Simulation summary

According to hybrid DFT (HSE06), Cs3Pb2SnCl9 (P-3m1, #164) has a calculated minimum direct band gap of 2.09 eV, a bandgap calculated with spin–orbit coupling (SOC) of 1.07 eV and a calculated spin-orbit-corrected direct band-gap energy of 1.07 eV.

At the hybrid DFT (HSE06) level, terbium disilicate (P-1, #2) (remark: 4f levels left out) shows a calculated minimum direct band gap of 6.59 eV.

According to hybrid DFT (HSE06), K2(BF4)F2 (Cm, #8) has a calculated minimum direct band gap of 4.69 eV.

According to hybrid DFT (HSE06), RbTbSnBr6 (P312, #149) (remark: 4f levels left out) has a calculated minimum direct band gap of 4.21 eV, a bandgap calculated with spin–orbit coupling (SOC) of 3.98 eV and a calculated spin-orbit-corrected direct band-gap energy of 3.98 eV.